First-principles data

With r2SCAN on HSE06 geometries, we obtain for the point defect Cr_Al in alpha-Al2O3 (charge -1, spin 2, about C1 symmetry, nucleus: O with 3 Al at 1.79 to 1.91 Å and 1 Cr at 2.04 Å, 2.04 Å from the atom with the most spin) (remark: in a test radical the isotropic part was over 25% off the all-electron value) an isotropic ¹⁷O hyperfine coupling a of -9.53 MHz and an axial ¹⁷O hyperfine coupling b (A∥ = a + 2b) of -0.97 MHz. Calculations on the Al_Hf–Al_Hf pair in monoclinic HfO2 (No. 14) (charge -1, spin 1/2, about C1 symmetry, nucleus: O with 1 Al at 1.95 Å and 2 Hf at 2.01 to 2.03 Å, 2.54 Å from the atom with the most spin) with r2SCAN on HSE06 geometries (remark: this charge is never the stable one; in a test radical the isotropic part was over 25% off the all-electron value) yield an isotropic ¹⁷O hyperfine coupling a of -7.86 MHz and an axial ¹⁷O hyperfine coupling b (A∥ = a + 2b) of -7.32 MHz.